Calculated properties

| Crystal | Symmetry | Case | Functional | Remark | Result |
|---|---|---|---|---|---|
| bixbyite indium(III) oxide | - | C substitutional on O (C_O), charge +4, C relaxed off the site, like an interstitial beside a vacancy | HSE06 | rough, as an atom is too loosely held to be harmonic | C–O bond-stretching force constant (closest O atom among the neighbours of C and of its original site) 45.0 eV/Å²; k_stretch(C–O) for the 2nd nearest O neighbouring C or its starting site 38.1 eV/Å²; C–In bond-stretching force constant (closest In atom among the neighbours of C and of its original site) 8.8 eV/Å²; k_stretch(C–In) for the 2nd nearest In neighbouring C or its starting site 4.8 eV/Å²; radial force constant for the 3rd shortest C–In contact (counting In atoms neighbouring C or its unrelaxed site) 3.4 eV/Å²; C–In stretching force constant for the 4th nearest In among the neighbors of C and of its initial site 0.0 eV/Å² |
| β-Ga2O3 | C2/m | C on O's site, threefold (two tetrahedral Ga neighbors) O site, charge +4, C relaxed off the site, like an interstitial beside a vacancy | r²SCAN | rough, as a distortion around the defect is nearly unstable | C–O bond-stretching force constant (closest O atom among the neighbours of C and of its original site) 50.5 eV/Å²; k_stretch(C–O) for the 2nd nearest O neighbouring C or its starting site 20.4 eV/Å²; C–Ga bond-stretching force constant (closest Ga atom among the neighbours of C and of its original site) 8.3 eV/Å²; k_stretch(C–Ga) for the 2nd nearest Ga neighbouring C or its starting site 3.7 eV/Å²; radial force constant for the 3rd shortest C–Ga contact (counting Ga atoms neighbouring C or its unrelaxed site) 0.3 eV/Å² |